DFT results

According to r²SCAN, the (010) surface plane of Mn2SnS4 (No. 65) (top layer a half-occupied layer of SnS2, then Mn2S2) has a calculated surface band gap of 0.62 eV.